Simulation summary

Ni4InSb [P-6m2] by r²SCAN → formation energy -0.1 eV/atom
RbAgO [I4/mmm, #139] by HSE06 → formation energy -0.7 eV/atom
Sr3Ag2 [P4/mbm, #127] by SCAN → formation energy -0.3 eV/atom
Sr2GdMoO6 [P21/c, #14] by r²SCAN → formation energy -3.0 eV/atom
PrNi3Ge2 [C2/m, #12] by r²SCAN → formation energy -0.6 eV/atom
In4SnS8 [R3m, #160] by r²SCAN+rVV10 → formation energy -0.7 eV/atom
Tl2CuNbS4 [C2/c] by r²SCAN → formation energy -0.8 eV/atom
CaMg14CrO16 [Pmmm, #47] by HSE06 → formation energy -2.7 eV/atom
Ga4SiO8 [C2/m, #12] by r²SCANh → formation energy -2.3 eV/atom
ScGeSe [P4/nmm, #129] by r²SCAN → formation energy -1.2 eV/atom
CsSnS3 [P-1] by r²SCAN+rVV10 → formation energy -0.9 eV/atom
ScAlN2 [Pmc21, #26] by HSE06 → formation energy -1.6 eV/atom
NbRuB [Cmcm] by r²SCAN → formation energy -0.5 eV/atom
W5CoB18 [P3m1, #156] by r²SCAN → formation energy -0.2 eV/atom
InGaS3 [P61, #169] by r²SCAN+rVV10 → formation energy -0.8 eV/atom
Li2WF6 [P-31m, #162] by r²SCAN+U → formation energy -3.0 eV/atom
ZrOTe [P4/nmm] by HSE06+D3 → formation energy -2.3 eV/atom
monoclinic InNbO4 by r²SCAN → formation energy -2.5 eV/atom
FeCoGa2 [P4/mmm, #123] by OFR2 → formation energy -0.1 eV/atom
LiSr8Cu15O16 [C2/m, #12] by HSE06 → formation energy -1.5 eV/atom
Dy5Tl3 [P63/mcm, #193] by r²SCAN → formation energy -0.4 eV/atom
Sr2WO5 [Pnma, #62] by HSE06 → formation energy -2.7 eV/atom
La2MgNiO6 [R-3] by r²SCAN+U → formation energy -2.8 eV/atom
Hf5Sb3 [Pnma, #62] by r²SCAN+rVV10 → formation energy -0.6 eV/atom